r2SCAN gives ordered Mg₀.₈Zn₀.₂S (R3m) a theoretical electronic band gap of 3.29 eV.
HSE06 predicts that Bi2(SO4)3 (C2/c) has a theoretical electronic band gap of 6.00 eV.
DD-r2SCANH with spin-orbit coupling predicts that Na6 O24 Sc1 Si6 Ta3 (P1) has a theoretical electronic band gap of 7.30 eV.
HSEsol gives Ge1 Sc2 Te4 (C2/m) a theoretical electronic band gap of 1.25 eV.